First-principles data

[hybrid DFT (HSE06)] Ag3TaSSe3 in R3m, +2% (11-20) biaxial strain, out-of-plane dimension fixed: calculated minimum direct band gap = 3.049 eV, orientationally averaged effective hole mass (harmonic average) = 0.733 m_e, E_strain = 3.143 meV/atom, mean biaxial stress (tension positive) = 0.843 GPa